Simulation summary

A W interstitial (W_i) in alpha-alumina (R-3c) (spin magnetic moments of 1 and 0 μB in charge states +1 and 0, respectively) was studied in r2SCAN meta-GGA (remark: such values missed their lab check), where its structural relaxation energy of the q = +1 state from the atomic positions of the q = 0 state equals 1.09 eV, its Huang–Rhys factor in charge state +1, starting from the geometry of charge state 0 equals 13, its effective phonon frequency ħΩ for charge state +1 in the +1/0 configuration coordinate diagram equals 76 meV, its structural relaxation energy of the q = 0 state from the atomic positions of the q = +1 state equals 1.07 eV, its Huang–Rhys factor in charge state 0, starting from the geometry of charge state +1 equals 13 and its effective phonon frequency ħΩ for charge state 0 in the +1/0 configuration coordinate diagram equals 74 meV.